First-principles data

We ran revTPSS on Fe<sub>2</sub>AlSe<sub>2</sub> (iron aluminum selenide) in I4/mmm, tetragonal and found that its density of states N(E) averaged over approximately E<sub>F</sub> ± 0.2 eV is 0.355 states/eV per atom, its spin polarisation near the Fermi level is 30.91 % and its largest single-site spin moment (m<sub>max</sub>) is 2.681 Bohr magnetons. When cubic perovskite barium lead oxide is calculated with PBEsol, the density of states N(E) averaged over approximately E<sub>F</sub> ± 0.2 eV is 0.387 states/eV per atom. When PuCoC<sub>2</sub> (plutonium cobalt carbide) in Amm2, orthorhombic (+0.75% biaxial strain in the (001) plane) is calculated with PBEsol+SOC, the density of states N(E) averaged over approximately E<sub>F</sub> ± 0.2 eV is 1.427 states/eV per atom, the largest single-site spin moment (m<sub>max</sub>) is 4.302 Bohr magnetons and the maximum absolute local orbital moment is 2.524 Bohr magnetons. We ran PBEsol on the Fe-Co-Pd-Pt compound FeCo<sub>4</sub>Pd<sub>2</sub>Pt<sub>3</sub> in Pmm2, orthorhombic (at 5 GPa) and found that its density of states N(E) averaged over approximately E<sub>F</sub> ± 0.2 eV is 1.055 states/eV per atom, its spin polarisation near the Fermi level is -65.19 % and its largest single-site spin moment (m<sub>max</sub>) is 2.876 Bohr magnetons. When V5RhSi2 in P-4m2 is calculated with LDA, the density of states N(E) averaged over approximately E<sub>F</sub> ± 0.2 eV is 0.706 states/eV per atom. We ran HISS on Lu3Sc3Al2N in Fmm2 and found that its density of states N(E) averaged over approximately E<sub>F</sub> ± 0.2 eV is 0.713 states/eV per atom. We ran PBEsol on the Ag-Au-Pb compound AgAu<sub>2</sub>Pb in Cmc2<sub>1</sub>, orthorhombic (remark: doubtful) and found that its density of states N(E) averaged over approximately E<sub>F</sub> ± 0.2 eV is 0.369 states/eV per atom. When AlBiS in Cmc21 is calculated with HSE06, the density of states N(E) averaged over approximately E<sub>F</sub> ± 0.2 eV is 0.146 states/eV per atom. When the Ni-In compound NiIn<sub>4</sub> in I4/mmm, tetragonal is calculated with MS0, the density of states N(E) averaged over approximately E<sub>F</sub> ± 0.2 eV is 0.433 states/eV per atom. When the La-Au-Ga compound LaAuGa<sub>6</sub> in P4/mmm, tetragonal is calculated with r2SCAN, the density of states N(E) averaged over approximately E<sub>F</sub> ± 0.2 eV is 0.254 states/eV per atom. When the Ta-Au compound Ta<sub>4</sub>Au in Fmmm, orthorhombic (+1.6% biaxial strain in the (001) plane) is calculated with MS-B86bl, the density of states N(E) averaged over approximately E<sub>F</sub> ± 0.2 eV is 0.925 states/eV per atom. When V2Pb in I4/mmm (on the lattice of V2Sn) is calculated with r2SCAN, the density of states N(E) averaged over approximately E<sub>F</sub> ± 0.2 eV is 0.605 states/eV per atom and the average electron speed at the Fermi level is 3.089 10⁵ m/s. We ran PBEsol on TiOsFeAl in F-43m (+3.6% biaxial strain in the (001) plane, other dimensions held) and found that its density of states N(E) averaged over approximately E<sub>F</sub> ± 0.2 eV is 0.824 states/eV per atom, its average electron speed at the Fermi level is 2.424 10⁵ m/s, its spin polarisation near the Fermi level is -70.76 %, its largest single-site spin moment (m<sub>max</sub>) is 1.007 Bohr magnetons, its MAE (positive for easy axis) is -0.088 meV/atom and its K<sub>u</sub> is -1.003 MJ/m³. We ran PBEsol on Zr<sub>4</sub>SnC<sub>2</sub>Sb in P-6m2, hexagonal (at 3 GPa) and found that its density of states N(E) averaged over approximately E<sub>F</sub> ± 0.2 eV is 0.455 states/eV per atom. When the Co-Cu-Al compound Co<sub>4</sub>CuAl<sub>3</sub> in R-3m, rhombohedral (on the lattice of Rh4CuAl3) is calculated with PBEsol, the density of states N(E) averaged over approximately E<sub>F</sub> ± 0.2 eV is 0.861 states/eV per atom. We ran HSE06+D3(BJ) on Bi2Te3-type In2Te3 in R-3m (+4.5% shear strain between [1-100] and [11-20]) and found that its density of states N(E) averaged over approximately E<sub>F</sub> ± 0.2 eV is 0.179 states/eV per atom, its strain energy E<sub>s</sub> is 4.981 meV/atom and its shear stress is 1.236 GPa. When SnPbAs2 in R3m (+2.4% shear strain between [11-20] and [1-100]) is calculated with HSE12, the density of states N(E) averaged over approximately E<sub>F</sub> ± 0.2 eV is 0.356 states/eV per atom and the average electron speed at the Fermi level is 8.723 10⁵ m/s. We ran MGGAC on Zr<sub>2</sub>InN MAX phase (+1% uniaxial strain along [0001], other dimensions held) and found that its density of states N(E) averaged over approximately E<sub>F</sub> ± 0.2 eV is 0.402 states/eV per atom. We ran OFR2 on copper iron disulfide (CuFeS<sub>2</sub>) in I-4, tetragonal (+4.5% uniaxial strain along [001]) and found that its density of states N(E) averaged over approximately E<sub>F</sub> ± 0.2 eV is 0.201 states/eV per atom and its largest single-site spin moment (m<sub>max</sub>) is 3.013 Bohr magnetons. In experiments on unstrained CuFeS2 (chalcopyrite, I-42d), the ordered moment is 3.9 μB (for Fe). When the Nb-Mo compound NbMo in Pm-3m, cubic is calculated with PBEsol, the density of states N(E) averaged over approximately E<sub>F</sub> ± 0.2 eV is 0.564 states/eV per atom, the average electron speed at the Fermi level is 8.686 10⁵ m/s, the G<sub>H</sub> is 87.97 GPa, the isotropic Young's modulus in the Voigt–Reuss–Hill (VRH) scheme is 234.4 GPa, the stiffness matrix element C11 is 409.3 GPa and the stiffness matrix element C12 is 144.4 GPa. We ran HSEsol on Sc<sub>2</sub>Rh<sub>4</sub>ZnGe (scandium rhodium zinc germanide) in R-3m, rhombohedral and found that its density of states N(E) averaged over approximately E<sub>F</sub> ± 0.2 eV is 0.101 states/eV per atom. When the Ba-Ni-Al compound Ba<sub>2</sub>NiAl in R3m, rhombohedral (on the lattice of Ba2PtAl) is calculated with HSE06, the density of states N(E) averaged over approximately E<sub>F</sub> ± 0.2 eV is 0.946 states/eV per atom and the average electron speed at the Fermi level is 3.185 10⁵ m/s. When Y3NiAg2 in P4/mmm is calculated with PBEsol, the density of states N(E) averaged over approximately E<sub>F</sub> ± 0.2 eV is 0.774 states/eV per atom, the G<sub>H</sub> is 32.80 GPa, the isotropic Young's modulus in the Voigt–Reuss–Hill (VRH) scheme is 86.64 GPa, the stiffness matrix element C11 is 127.1 GPa, the stiffness matrix element C12 is 52.07 GPa and the stiffness matrix element C13 is 62.34 GPa. When the Nb-Mo compound Nb<sub>2</sub>Mo<sub>5</sub> in C2/m, monoclinic (+3% biaxial strain in the (001) plane) is calculated with PBEsol, the density of states N(E) averaged over approximately E<sub>F</sub> ± 0.2 eV is 0.531 states/eV per atom, the strain energy E<sub>s</sub> is 37.78 meV/atom and the average in-plane stress (σ<sub>xx</sub> + σ<sub>yy</sub>)/2 (tensile > 0) is 12.02 GPa.